Relaxed structures from a DFT study of the Zn vacancy at the Zn core of the 30° Shockley partial in ZnSe (F-43m)

They can include metastable forms and reference structures, such as a clean host or a free molecule. Learned potentials proposed many of the starting structures, and made any amorphous part.

The defect in the dipole's cell (Se288Zn287), relaxed in r2SCAN:
575
Lattice="21.4935 -19.6491 0.9503 20.2659 19.6491 -1.1305 0 0 16.0278" pbc="T T T"
Se 11.01 9.398 -0.542
Zn 27.24 10.229 -0.517
Se 27.234 12.671 -0.475
Se 15.692 6.123 -0.381
Zn 24.967 6.95 -0.413
Se 17.99 9.39 -0.376
Se 24.935 9.4 -0.425
Zn 13.333 10.211 -0.441
Zn 20.306 10.208 -0.372
Se 13.355 12.675 -0.441
Zn 15.681 13.482 -0.364
Zn 22.631 13.491 -0.378
Zn 22.733 3.67 -0.268
Se 22.661 6.123 -0.346
Zn 18.011 6.934 -0.344
Se 20.318 12.665 -0.348
Se 22.679 15.948 -0.301
Zn 18.068 16.768 -0.264
Se 25.217 -0.423 -0.063
Zn 20.595 0.403 -0.101
Zn 25.431 -2.87 0.1
Se 30.195 -3.608 0.21
Se 13.911 -6.974 0.329
Zn 30.188 -6.079 0.313
Zn 11.544 -2.892 0.279
Zn 9.288 -6.198 0.532
Se 9.28 -3.764 0.595
Zn 32.537 -2.881 0.557
Se 37.234 -3.707 0.657
Zn 4.726 -2.862 0.772
Se 32.773 -0.408 0.824
Se 39.687 -0.42 0.81
Zn 37.378 0.411 0.824
Se 4.875 -0.405 0.942
Zn 2.575 0.432 0.995
Zn 9.403 0.361 0.95
Se 37.58 2.861 1.05
Zn 5.119 3.694 1.207
Zn 33.06 3.743 1.165
Zn 30.704 0.65 1.274
Se 33.058 6.18 1.262
Se 9.812 2.79 1.357
Se 30.731 3.019 1.411
Zn 7.516 6.928 1.398
Zn 28.42 6.989 1.445
Se 12.165 6.066 1.527
Se 28.405 9.43 1.473
Zn 26.084 13.482 1.544
Zn 12.178 3.579 1.565
Zn 26.186 3.694 1.633
Se 26.128 6.143 1.592
Zn 14.486 6.906 1.608
Se 14.494 9.374 1.57
Se 21.466 9.391 1.63
Zn 16.816 10.195 1.623
Zn 23.776 10.212 1.585
Se 16.84 12.656 1.639
Se 23.774 12.664 1.616
Se 16.946 2.852 1.718
Se 23.896 2.856 1.749
Zn 19.258 3.668 1.746
Se 19.184 6.121 1.666
Zn 21.497 6.937 1.655
Zn 19.159 13.48 1.659
Se 19.217 15.938 1.73
Zn 21.535 16.775 1.714
Se 14.85 -0.43 1.924
Se 21.761 -0.42 1.924
Se 28.685 -0.411 1.926
Zn 17.14 0.406 1.898
Zn 24.059 0.411 1.916
Se 24.268 -16.766 2.116
Zn 19.626 -15.951 2.132
Se 19.616 -3.683 2.078
Se 26.638 -3.668 2.136
Zn 14.973 -2.882 2.123
Zn 21.927 -2.87 2.07
Se 19.701 -13.497 2.208
Se 26.666 -13.498 2.232
Zn 22.017 -12.671 2.19
Se 22.041 -10.215 2.207
Zn 17.406 -9.403 2.243
Zn 24.362 -9.399 2.223
Se 17.377 -6.952 2.217
Se 24.354 -6.941 2.184
Zn 19.686 -6.136 2.168
Zn 26.678 -6.129 2.226
Zn 28.975 -2.864 2.172
Zn 15.103 -12.669 2.286
Se 15.098 -10.224 2.325
Se 29.021 -10.247 2.313
Se 31.353 -6.938 2.341
Zn 12.743 -6.161 2.335
Se 12.692 -3.722 2.284
Zn 31.339 -9.412 2.396
Zn 10.456 -9.425 2.478
Se 10.441 -6.987 2.526
Zn 33.688 -6.155 2.509
Se 33.734 -3.687 2.571
Zn 8.152 -2.921 2.615
Zn 36.081 -2.891 2.665
Se 5.837 -3.72 2.756
Se 36.237 -0.429 2.841
Zn 40.853 0.421 2.82
Zn 33.968 0.451 2.84
Se 8.297 -0.522 2.861
Se 1.394 -0.413 2.969
Zn 6.045 0.412 2.981
Zn 36.459 3.699 3.066
Se 6.286 2.853 3.215
Se 34.143 2.88 3.175
Zn 31.908 6.985 3.281
Zn 8.674 3.55 3.386
Zn 29.57 3.783 3.438
Se 8.678 6.051 3.406
Se 29.588 6.207 3.447
Zn 10.994 6.909 3.511
Se 11.005 9.385 3.463
Zn 27.239 10.22 3.488
Se 27.227 12.661 3.533
Se 13.411 2.821 3.614
Se 15.683 6.108 3.622
Zn 24.964 6.95 3.597
Se 17.986 9.383 3.629
Se 24.933 9.398 3.583
Zn 13.33 10.2 3.565
Zn 20.302 10.204 3.634
Se 13.356 12.666 3.569
Zn 15.684 13.475 3.644
Zn 22.628 13.487 3.629
Se 27.331 2.881 3.672
Zn 15.733 3.649 3.695
Zn 22.735 3.675 3.744
Se 22.661 6.125 3.664
Zn 18.003 6.926 3.66
Se 20.314 12.661 3.657
Se 22.673 15.943 3.704
Zn 18.073 16.765 3.744
Se 20.433 2.852 3.764
Se 11.353 -0.538 3.936
Se 18.304 -0.42 3.916
Se 25.239 -0.422 3.941
Zn 13.613 0.376 3.876
Zn 20.603 0.404 3.917
Zn 27.505 0.452 3.901
Se 20.776 -16.776 4.128
Zn 23.1 -15.942 4.117
Se 16.146 -3.692 4.131
Se 23.113 -3.68 4.09
Zn 18.446 -2.871 4.073
Zn 25.435 -2.877 4.117
Se 23.174 -13.487 4.191
Zn 18.553 -12.675 4.219
Zn 25.499 -12.669 4.225
Se 18.564 -10.221 4.243
Se 25.53 -10.209 4.233
Zn 20.878 -9.402 4.211
Se 20.858 -6.947 4.177
Se 27.865 -6.93 4.249
Zn 16.21 -6.142 4.223
Zn 23.175 -6.136 4.178
Se 30.205 -3.617 4.238
Se 16.241 -13.5 4.281
Zn 13.936 -9.417 4.336
Zn 27.858 -9.399 4.297
Se 13.91 -6.973 4.329
Zn 30.192 -6.104 4.327
Zn 11.532 -2.913 4.32
Se 11.624 -10.226 4.464
Zn 9.275 -6.195 4.548
Se 9.254 -3.765 4.62
Zn 32.558 -2.901 4.579
Se 37.237 -3.713 4.667
Zn 4.719 -2.872 4.782
Se 39.71 -0.423 4.824
Se 4.833 -0.413 4.934
Se 32.783 -0.417 4.859
Zn 37.412 0.413 4.858
Zn 2.547 0.437 4.979
Se 37.585 2.863 5.062
Zn 5.105 3.7 5.203
Zn 33.076 3.767 5.208
Se 33.061 6.193 5.278
Zn 30.746 0.652 5.413
Zn 7.508 6.941 5.371
Se 9.904 2.792 5.451
Se 30.748 3.02 5.456
Se 12.186 6.111 5.536
Zn 28.421 6.989 5.468
Se 28.405 9.426 5.48
Zn 26.085 13.487 5.55
Zn 12.212 3.648 5.585
Se 26.13 6.142 5.601
Zn 14.509 6.925 5.614
Se 14.501 9.387 5.578
Se 21.464 9.391 5.637
Zn 16.823 10.201 5.63
Zn 23.775 10.213 5.593
Se 16.844 12.66 5.648
Se 23.775 12.666 5.623
Se 16.938 2.851 5.72
Zn 26.18 3.698 5.68
Se 19.179 6.119 5.673
Zn 21.492 6.937 5.665
Zn 19.163 13.482 5.666
Se 19.222 15.94 5.738
Zn 21.54 16.779 5.722
Se 23.898 2.851 5.759
Zn 19.252 3.666 5.752
Se 14.819 -0.428 5.907
Se 21.776 -0.42 5.935
Zn 10.29 0.352 5.865
Zn 17.119 0.404 5.891
Zn 24.074 0.406 5.935
Se 28.701 -0.407 5.953
Se 24.257 -16.763 6.117
Zn 19.635 -15.949 6.142
Se 19.62 -3.682 6.087
Se 26.639 -3.669 6.15
Zn 14.977 -2.874 6.128
Zn 21.932 -2.871 6.082
Se 19.702 -13.496 6.216
Se 26.661 -13.493 6.227
Zn 22.02 -12.671 6.2
Se 22.043 -10.215 6.215
Zn 24.364 -9.4 6.234
Se 17.378 -6.951 6.225
Se 24.355 -6.94 6.193
Zn 19.688 -6.134 6.177
Zn 26.68 -6.135 6.243
Zn 28.972 -2.882 6.206
Zn 15.112 -12.661 6.299
Se 15.098 -10.218 6.333
Se 29.019 -10.238 6.31
Zn 17.408 -9.401 6.252
Zn 12.747 -6.182 6.345
Se 12.705 -3.743 6.295
Zn 31.342 -9.418 6.403
Se 31.356 -6.942 6.354
Zn 10.459 -9.437 6.485
Se 10.445 -7 6.526
Zn 33.692 -6.162 6.522
Se 33.738 -3.693 6.588
Zn 8.146 -2.884 6.654
Zn 36.086 -2.895 6.678
Se 5.84 -3.713 6.764
Zn 40.877 0.421 6.838
Se 8.202 -0.447 6.861
Se 36.247 -0.431 6.851
Zn 5.971 0.471 6.939
Zn 33.983 0.455 6.905
Se 1.42 -0.41 6.985
Zn 36.466 3.703 7.084
Se 6.28 2.897 7.209
Se 34.151 2.884 7.196
Zn 31.911 6.986 7.312
Zn 8.662 3.674 7.367
Se 8.666 6.131 7.398
Zn 29.58 3.781 7.513
Se 29.59 6.205 7.461
Zn 11.003 6.923 7.524
Se 11.009 9.396 7.476
Zn 27.239 10.226 7.496
Se 27.233 12.668 7.537
Se 13.445 2.848 7.623
Se 15.69 6.123 7.633
Zn 24.964 6.949 7.612
Se 17.988 9.39 7.638
Se 24.934 9.398 7.589
Zn 13.334 10.204 7.575
Zn 20.305 10.209 7.642
Se 13.358 12.667 7.582
Zn 22.63 13.492 7.636
Se 27.339 2.875 7.692
Zn 15.759 3.671 7.709
Se 22.661 6.122 7.669
Zn 18.009 6.935 7.67
Se 20.316 12.666 7.665
Zn 15.685 13.474 7.653
Se 22.677 15.949 7.713
Se 20.432 2.851 7.769
Zn 22.736 3.671 7.759
Zn 18.073 16.765 7.752
Se 18.296 -0.416 7.915
Zn 13.714 0.422 7.922
Zn 20.604 0.403 7.925
Se 11.47 -0.47 7.974
Se 25.253 -0.421 7.955
Zn 27.523 0.448 7.973
Se 20.781 -16.775 8.138
Zn 23.105 -15.943 8.129
Se 16.145 -3.689 8.137
Se 23.118 -3.678 8.099
Zn 18.445 -2.865 8.08
Zn 25.44 -2.875 8.141
Se 23.179 -13.488 8.2
Zn 18.555 -12.672 8.229
Zn 25.508 -12.675 8.235
Se 25.533 -10.214 8.242
Zn 20.879 -9.4 8.219
Se 20.859 -6.945 8.184
Zn 16.211 -6.14 8.229
Zn 23.177 -6.133 8.188
Se 16.243 -13.496 8.292
Se 18.565 -10.219 8.251
Zn 27.863 -9.409 8.311
Se 13.912 -6.974 8.343
Se 27.868 -6.936 8.26
Zn 30.193 -6.099 8.342
Se 30.207 -3.615 8.254
Zn 11.544 -2.893 8.294
Zn 13.937 -9.418 8.35
Se 11.625 -10.224 8.477
Zn 9.287 -6.199 8.546
Se 9.279 -3.766 8.609
Zn 32.564 -2.882 8.599
Se 37.241 -3.716 8.676
Zn 4.725 -2.862 8.785
Se 39.715 -0.424 8.825
Se 32.799 -0.418 8.883
Zn 37.421 0.419 8.87
Se 4.875 -0.405 8.955
Zn 2.574 0.433 9.008
Zn 9.402 0.36 8.968
Se 37.587 2.867 9.077
Zn 5.118 3.694 9.22
Zn 33.08 3.746 9.257
Se 33.065 6.184 9.295
Se 9.812 2.79 9.371
Zn 7.516 6.928 9.413
Se 30.754 3.026 9.505
Se 12.164 6.066 9.542
Zn 28.419 6.991 9.485
Se 28.405 9.431 9.486
Zn 30.789 0.652 9.56
Zn 12.177 3.579 9.579
Se 26.13 6.137 9.608
Zn 14.486 6.905 9.623
Se 14.494 9.372 9.587
Se 21.465 9.391 9.643
Zn 16.815 10.194 9.639
Zn 23.775 10.212 9.6
Se 23.773 12.664 9.629
Zn 26.083 13.482 9.556
Se 16.946 2.853 9.731
Zn 26.194 3.688 9.718
Se 19.183 6.122 9.679
Zn 21.496 6.938 9.672
Se 16.84 12.654 9.658
Zn 19.159 13.479 9.675
Se 19.217 15.937 9.748
Zn 21.534 16.775 9.73
Se 23.904 2.85 9.767
Zn 19.258 3.669 9.761
Se 14.851 -0.43 9.937
Se 21.789 -0.414 9.941
Zn 17.14 0.407 9.912
Se 28.714 -0.399 9.993
Zn 24.101 0.404 9.966
Se 24.267 -16.765 10.129
Se 19.621 -3.679 10.091
Zn 14.974 -2.882 10.137
Zn 21.933 -2.865 10.09
Zn 19.633 -15.948 10.151
Se 19.704 -13.494 10.223
Se 26.666 -13.498 10.246
Zn 22.02 -12.668 10.205
Se 22.044 -10.212 10.222
Zn 24.364 -9.395 10.239
Se 17.38 -6.949 10.232
Se 24.357 -6.937 10.199
Zn 19.69 -6.132 10.184
Se 26.646 -3.662 10.161
Zn 28.989 -2.866 10.243
Zn 15.109 -12.664 10.315
Se 15.101 -10.22 10.342
Se 29.021 -10.246 10.329
Zn 17.409 -9.399 10.26
Zn 12.743 -6.161 10.35
Zn 26.681 -6.122 10.251
Se 12.693 -3.722 10.298
Zn 31.338 -9.408 10.414
Se 31.352 -6.936 10.368
Zn 10.456 -9.425 10.496
Se 10.442 -6.987 10.538
Zn 33.687 -6.149 10.532
Se 33.738 -3.693 10.602
Zn 8.151 -2.92 10.628
Zn 36.078 -2.891 10.685
Se 5.836 -3.719 10.769
Zn 40.862 0.421 10.846
Se 8.296 -0.522 10.878
Se 36.276 -0.436 10.853
Se 1.401 -0.414 10.986
Zn 6.043 0.412 10.995
Zn 33.994 0.392 11.025
Zn 36.442 3.697 11.101
Se 6.286 2.854 11.229
Se 34.156 2.868 11.232
Zn 31.9 6.991 11.32
Zn 8.673 3.551 11.4
Se 8.678 6.052 11.42
Se 29.587 6.212 11.468
Zn 10.994 6.911 11.525
Se 11.005 9.386 11.478
Zn 27.238 10.224 11.502
Se 27.227 12.665 11.545
Se 13.411 2.822 11.628
Zn 29.627 3.78 11.636
Se 15.683 6.108 11.637
Zn 24.967 6.949 11.617
Se 17.986 9.383 11.645
Se 24.933 9.398 11.595
Zn 13.329 10.203 11.581
Zn 20.303 10.204 11.649
Se 13.356 12.666 11.587
Zn 22.628 13.487 11.643
Se 27.357 2.865 11.702
Zn 15.733 3.65 11.709
Se 22.662 6.124 11.675
Zn 18.003 6.926 11.675
Se 20.315 12.661 11.672
Zn 15.681 13.479 11.661
Se 22.673 15.943 11.719
Se 20.434 2.852 11.775
Zn 22.739 3.672 11.763
Zn 18.068 16.765 11.761
Se 11.353 -0.538 11.948
Se 18.306 -0.419 11.926
Zn 13.613 0.377 11.888
Zn 20.606 0.404 11.925
Se 25.305 -0.402 11.971
Se 20.78 -16.775 12.145
Zn 23.102 -15.942 12.133
Se 16.148 -3.69 12.144
Se 23.119 -3.673 12.104
Zn 18.447 -2.869 12.086
Zn 25.44 -2.852 12.149
Zn 27.641 0.431 12.114
Se 23.176 -13.486 12.206
Zn 18.555 -12.673 12.237
Zn 25.5 -12.666 12.239
Se 25.532 -10.207 12.248
Zn 20.88 -9.398 12.226
Se 20.861 -6.943 12.191
Zn 16.212 -6.14 12.237
Zn 23.179 -6.128 12.195
Se 16.249 -13.499 12.302
Se 18.567 -10.218 12.258
Zn 27.86 -9.39 12.312
Se 13.911 -6.97 12.343
Se 27.87 -6.926 12.264
Zn 30.188 -6.053 12.347
Se 30.22 -3.591 12.272
Zn 11.533 -2.913 12.333
Zn 13.936 -9.414 12.355
Se 11.625 -10.218 12.48
Zn 9.275 -6.193 12.562
Se 9.254 -3.763 12.633
Zn 32.596 -2.724 12.586
Se 37.235 -3.713 12.688
Zn 4.719 -2.872 12.796
Se 39.716 -0.425 12.844
Se 32.566 -0.324 12.8
Zn 37.411 0.4 12.89
Se 4.833 -0.413 12.95
Zn 2.548 0.437 12.998
Se 37.594 2.856 13.082
Zn 5.105 3.7 13.217
Zn 32.927 3.744 13.24
Se 33.06 6.187 13.294
Zn 7.509 6.944 13.385
Se 9.904 2.793 13.464
Se 30.754 2.787 13.467
Se 12.187 6.111 13.55
Zn 28.423 7 13.482
Se 28.403 9.438 13.494
Zn 12.213 3.648 13.599
Se 26.131 6.142 13.612
Zn 14.509 6.926 13.629
Se 14.502 9.388 13.593
Zn 16.823 10.202 13.645
Zn 23.776 10.213 13.606
Se 23.776 12.666 13.637
Zn 26.086 13.487 13.564
Se 16.938 2.851 13.733
Zn 26.196 3.687 13.692
Se 19.18 6.119 13.686
Zn 21.494 6.936 13.677
Se 21.465 9.391 13.65
Se 16.844 12.661 13.664
Zn 19.163 13.482 13.681
Zn 21.539 16.778 13.737
Se 23.899 2.851 13.77
Zn 19.252 3.666 13.763
Se 19.222 15.94 13.755
Se 14.818 -0.428 13.919
Se 21.771 -0.42 13.942
Zn 10.29 0.353 13.876
Zn 17.118 0.404 13.901
Zn 24.074 0.399 13.927
Se 28.929 -0.301 14.036
Se 24.258 -16.763 14.133
Se 19.618 -3.682 14.1
Zn 14.978 -2.873 14.141
Zn 21.93 -2.87 14.092
Zn 19.633 -15.951 14.159
Se 19.705 -13.497 14.232
Se 26.661 -13.492 14.242
Zn 22.021 -12.671 14.214
Se 22.044 -10.215 14.23
Zn 24.364 -9.396 14.247
Se 17.378 -6.951 14.238
Se 24.357 -6.939 14.206
Zn 19.688 -6.134 14.19
Se 26.643 -3.663 14.16
Zn 28.934 -2.704 14.18
Zn 15.099 -12.668 14.314
Se 15.099 -10.22 14.347
Se 29.02 -10.236 14.323
Zn 17.406 -9.402 14.266
Zn 26.682 -6.118 14.251
Se 12.705 -3.741 14.308
Zn 31.341 -9.407 14.415
Se 31.354 -6.935 14.363
Zn 12.748 -6.179 14.359
Zn 10.457 -9.431 14.5
Se 10.445 -6.994 14.54
Zn 33.682 -6.134 14.527
Se 33.73 -3.675 14.587
Zn 8.147 -2.883 14.667
Zn 36.065 -2.871 14.688
Zn 33.848 0.423 14.724
Se 5.841 -3.713 14.778
Se 8.203 -0.447 14.873
Se 36.183 -0.414 14.85
Zn 40.873 0.418 14.858
Se 1.418 -0.411 15.003
Zn 5.972 0.471 14.954
Zn 36.432 3.689 15.084
Se 6.281 2.898 15.223
Se 34.14 2.858 15.182
Zn 29.624 3.761 15.332
Zn 31.893 6.988 15.301
Zn 8.663 3.675 15.381
Se 8.667 6.132 15.411
Se 29.583 6.202 15.467
Zn 11.004 6.925 15.537
Se 13.445 2.848 15.637
Se 27.353 2.872 15.692
Zn 15.76 3.67 15.722
Zn 27.499 0.397 15.808
Se 20.428 2.851 15.781
Se 18.289 -0.417 15.926
Zn 13.715 0.422 15.935
Se 11.471 -0.469 15.985
Zn 23.105 -15.944 16.145
Se 23.109 -3.683 16.112
Zn 18.443 -2.867 16.093
Se 20.784 -16.777 16.155
Se 23.18 -13.489 16.215
Zn 18.548 -12.677 16.24
Zn 25.508 -12.675 16.249
Zn 20.876 -9.403 16.231
Se 20.856 -6.949 16.197
Zn 16.21 -6.141 16.242
Zn 23.173 -6.136 16.198
Se 16.143 -3.69 16.15
Se 16.241 -13.505 16.302
Se 18.563 -10.223 16.264
Se 25.533 -10.214 16.255
Zn 27.863 -9.406 16.321
Se 27.868 -6.936 16.269
Zn 13.934 -9.418 16.36
Se 11.623 -10.22 16.49
